DFT results

| Compound | Space group | System | Theory | Remark | Result |
|---|---|---|---|---|---|
| HfZrO₄ (hafnium zirconate) | No. 7 | H in an interstitial position paired with a W-for-Hf substitution, polar orthorhombic phase, Hf and Zr in alternate (001) planes, charge +1, C1 symmetry, local vibrational mode: the 3rd highest of 3, a bend or wag of H across its bond to O | DFT (r2SCAN) | may lie within the host's longitudinal optical band | harmonic frequency 814 cm⁻¹; harmonic vibrational frequency with ¹⁸O substituted for ¹⁶O at an O site 0.97 Å from the defect H atom 812 cm⁻¹ |
| Si–N bond cleavage by aqueous HF₂⁻ in the silicon nitride cluster model Si(OH)₃-NH₂ | - | 6 additional explicit water molecules, 1 M etchant, associative mechanism | PBE0-D3(BJ)/SMD//B3LYP-D4 | this method missed its lab check; the change with temperature is unreliable; ωB97M-V's Si-N barriers are far below those from measured etch rates | log10 of the per-bond transition state theory rate in s⁻¹ at 80 °C in 1 M etchant 7.6 |